Calculated properties

half-Heusler ThPtSn was studied in r²SCAN, where its cell volume per atom equals 26.2 Å^3/atom.

Within r²SCAN, Al1 N1 Yb3 (Pm-3m) is found to have a cell volume per atom of 21.5 Å^3/atom.